Compound	Symmetry	Method	K_0 [GPa]
Ge5S4Se	C2/m	PET-OMat-S (machine-learned potential)	57
triclinic Ca3At4I2	P-1	rVV10	16
trigonal HfZr2Se3Te3	P31m	rVV10	31
monoclinic YScBi2O8	P2	MACE-MPA-0 (machine-learned potential)	123
monoclinic Sc6SbAs3Se2	C2	PET-OMAD-S (machine-learned potential)	85
tetragonal YCuZnAl2	I4mm	PET-MAD-S 1.6 (machine-learned potential)	86
Pt3AuInSn	P3m1	PBEsol	179
SrCaS4	P2/c	SevenNet-0 (machine-learned potential)	36
tetragonal TaVWRu	P4mm	MACE-MPA-0 (machine-learned potential)	264
rhombohedral Cu3AsSeS3	R3m	PBEsol	81
rhombohedral Ca2Pt3Zn	R-3m	HSE06	116
Cd3ZnIn2	P4/mmm	PBEsol	53